PET-OMat-S (machine-learned potential) gives YB6 [Pm-3m] an average volume per atom of 9.8 Å³ per atom.

DFT-PBEsol gives a (100) slab of FeSbAs [Pmn2_1] (slab thickness = 6.0 Å) (remark: doubtful) a surface energy σ of 1.38 J/m2.

r2SCAN+D3(BJ) predicts that As at the Se position (site 2 of 3) in W2Mo2S5Se3 [P3m1] (1/9 substitution) has a unit-cell edge length a of 3.222 Å, a unit-cell edge length c of 25.01 Å, a ⟨dNN⟩ (dopant site, 3-fold coordination) of 2.519 Å and a volume change per atom of -0.592 %.

DFT-PBE gives a (10-10) slab of CoCu3Sn4 [P-3m1] (slab thickness = 3.5 Å) a near-Fermi-level density of states (DOS, window half-width ≈ 0.2 eV) of 0.572 states/eV per atom.